Computed values

A Zn atom (bonded to 4 O; 3.88 Å from the defect) (the higher in shift of 2 such) at an O vacancy (charge 0; the missing O was bonded to 4 Zn; nearest metals Zn at 1.6 Å, Zn at 1.7 Å, Zn at 1.8 Å, Zn at 2.4 Å and Zn at 3.4 Å) in non-crystalline In-Zn oxide of metal composition In:Zn = 1:2 was studied in DFT (r2SCAN) (remark: not checked against measurements; a learned potential made the glass; with the core hole its sign may differ), where its initial-state chemical shift of the Zn 1s binding energy from its mean in the defect-free film equals 0.40 eV and its Zn 1s binding energy shift in the initial-state approximation, relative to the same atom without the defect equals 0.02 eV. Within DFT (r2SCAN), a Zn atom (bonded to 4 O; 3.52 Å from the defect) at an O vacancy holding two H (charge +2; as one H on metal and a hydroxyl; the missing O was bonded to 4 Zn; nearest metals Zn at 1.9 Å, Zn at 2.0 Å, Zn at 2.2 Å, Zn at 2.4 Å and Zn at 2.7 Å) in amorphous In-Zn oxide (In:Zn = 1:5) (remark: not checked against measurements; a learned potential made the glass; without the cell's charged background, about 0.2 eV higher per unit of positive charge; with the core hole its sign may differ) is found to have an initial-state chemical shift of the Zn 1s binding energy from its mean in the defect-free film of 0.16 eV and a Zn 1s binding energy shift in the initial-state approximation, relative to the same atom without the defect of 0.20 eV.